First-principles data

At the PET-OMAD-S (machine-learned potential) level, ReAlPb [P4/nmm] shows a C11 of 120.5 GPa, a C12 of 125.1 GPa, a C13 of 52.51 GPa, a C33 of 77.46 GPa and a C44 of 12.13 GPa. At the GFN1-xTB (tight binding) level, BeCu2Cl4 [I-42m] (pressurized to 16 GPa) (remark: doubtful: it relaxed to a cell whose proportions differ from the given one's by over 8%) shows an average volume per atom of 15.5 Å^3/atom. According to DFT-PBEsol, Ti6ZrMoC4 [R3m] has a bulk resistivity at room temperature of 93.6 micro-ohm cm. At the vdW-DF3-opt1 level, SrLa2Hg3 [P4/mmm] (+3% shear, axes [100] and [001]) shows a density of states within about 0.2 eV of the Fermi energy of 1.011 states/eV per atom, an E(ε) − E(0) of 2.055 meV per atom and a τ_shear of 0.753 GPa. At the DFT-HSE06 level, Ru3PtAl4 [Pmmm] (in the unit cell of Ru3NiAl4) shows a density of states within about 0.2 eV of the Fermi energy of 0.236 states/eV per atom. At the PET-MAD-S 1.6 (machine-learned potential) level, Zr2TiCu [P4/mmm] (remark: doubtful: it relaxed to a cell whose proportions differ from the given one's by over 8%) shows a wavenumber of the lowest-lying optical phonon at the Brillouin zone centre (negative if imaginary) of 118.2 1/cm. According to DFT-r2SCAN, Zr4Ti2O3 [C2/m] has a formation energy from the elements of -1.88 eV atom⁻¹. According to PBEsol on HSE06 bands + spin-orbit coupling, BeZnO2 [I-42d] has a one-third of the trace of the electron mobility tensor at 300 K of 179.4 cm²/(V s), a basal-plane electron mobility at 300 K of 191.6 cm²/(V s) and an electron mobility μ_e in the c direction at 300 K of 155.0 cm²/(V s).